{"compound": "zincblende silicon carbide", "system": "Ga atom occupying a Si lattice site (Ga_Si), charge state -1, free-carrier scattering neglected, defect concentration 1 × 10²⁰ cm⁻³", "method": "HSE06 (partly with r2SCAN force constants) + T-matrix and Boltzmann transport", "remark": "the same calculation in r2SCAN missed its lab check on dopants that give free carriers; the defect's scattering is probably a little low", "mean phonon relaxation rate due to defect scattering at 2 THz [ns⁻¹]": 0.20, "mean phonon relaxation rate due to defect scattering at 3 THz [ns⁻¹]": 1.6, "mean phonon relaxation rate due to defect scattering at 4 THz [ns⁻¹]": 9.9, "mean phonon relaxation rate due to defect scattering at 6 THz [ns⁻¹]": 300, "mean phonon relaxation rate due to defect scattering at 8 THz [ns⁻¹]": 87, "mean phonon relaxation rate due to defect scattering at 12 THz [ns⁻¹]": 64}